DFT results

Formula	Space group	System	Method	Remark	Result
O16 Sr2 Zr7	R-3	(11-23) face, outermost layer 2 O, subsurface 3 O, from the bulk band edges	HSE06	-	E_vac − E_CBM 1.66 eV
GaSe (gallium(II) selenide)	C2/m	Cl-on-Se substitution (ClSe), 4i site, fractional coordinates 0.04, 0, 0.33, growth regime where this defect forms most readily	r2SCAN+rVV10 with HSE06 band edges	-	formation energy at the VBM for charge state +1 -0.19 eV; formation energy at the VBM for charge state 0 1.46 eV; formation energy at the VBM for charge state -1 2.85 eV; formation energy at the VBM for charge state -2 5.38 eV; formation energy at the VBM for charge state -3 7.42 eV
Na2 O7 P2 Pd1	C2/c	Cl-on-O substitution (ClO), Wyckoff position 8f (0.19, 0.48, 0.39), at the chemical potential limit most favorable to the defect	r2SCAN with HSE06 band edges	further charges may be stable	formation energy for EF in the middle of the band gap 2.92 eV
Ba2P2TeO9	P-1	Te on Ba's site, site 2i at 0.37 0.81 0.42	r2SCAN with HSE06 band edges	-	(+2/+1) double donor level above the valence band 2.55 eV; (+2/+1) double donor level below the conduction band 2.61 eV; (+1/0) donor level above the valence band 2.63 eV; (+1/0) donor level below the conduction band 2.53 eV; (0/−1) acceptor level above the valence band 3.58 eV; (0/−1) acceptor level below the conduction band 1.58 eV
tetragonal spinel Cu2GeO4	-	(112) face, outermost layer a half layer of O, subsurface a half layer of Cu, a half layer of O and O, from the bulk band edges	r²SCAN	-	E_vac − E_CBM 5.33 eV
Al1 F5 Tl2	Cmcm	(010) face, outermost layer a half layer of Tl, subsurface F	r²SCAN	-	outward displacement of the outermost Tl atoms relative to the slab centre -0.29 Å
ThCu2Si2	I4/mmm	-	r²SCAN	-	formation energy -0.60 eV/atom
Ca2Bi2O5	P21/c	O vacancy, site 4e at 0.31 0.68 0.94	DD-RSH-CAM	further charges may be stable; By its imaginary polar vibration the perfect crystal would distort at 0 K, and these numbers are for the undistorted form	(+2/0) transition level above the valence band 2.51 eV; (+2/0) transition level below the conduction band 1.03 eV
Pb3 Sn1 Te4	P4/mmm	Sn monovacancy (VSn), under the most favorable growth conditions for the defect	r2SCAN+rVV10 with HSE06 band edges	-	formation energy for EF in the middle of the band gap -0.36 eV
Cu2 O5 Y2	Pna2_1	(001) face, outermost layer a half layer of O, subsurface Cu, from the bulk band edges	HSE06	-	E_vac − E_CBM 3.02 eV
P14 Sn1 Zn1	Pnma	Ge-on-P substitution (GeP), 8d: 0.02, 0.58, 0.85	r2SCAN with HSE06 band edges	further charges may be stable	zero-phonon energy for electron capture at a centre of charge 0 1.33 eV; lattice relaxation energy for electron capture by the 0 charge state 0.29 eV; avg. phonon energy (e⁻ capture at q = 0) 21 meV; lower bound on the Huang–Rhys factor S for electron capture in charge state 0 13.9; classical electron capture barrier ΔEb (initial charge 0) 0.93 eV; emission peak energy for radiative electron capture in charge state 0 1.04 eV
BaSeO4	Pnma	(001) surface, ending in O over O and Ba, from the bulk band edges	HSE06	-	E_vac − E_CBM 2.34 eV
GdZnAsO	P4/nmm	(101) surface, ending in Gd over ZnO	r²SCAN	-	outward displacement of the outermost Gd atoms relative to the slab centre -0.24 Å
AgMg2GaS4	I-42m	neutral Mg vacancy, Mg-rich	r²SCAN	-	defect formation enthalpy ΔHf 5.88 eV
theta-aluminum oxide	-	Si–Si defect pair (SiAl–SiAl)	r²SCAN	-	(+2/0) transition level above the valence band 4.44 eV; (0/−2) transition level above the valence band 5.48 eV
Cu2 Mg1 S4 Ti1	I-42m	F-on-S substitution (FS), under the most favorable growth conditions for the defect	r2SCAN with HSE06 band edges	further charges may be stable	formation energy for EF in the middle of the band gap 1.52 eV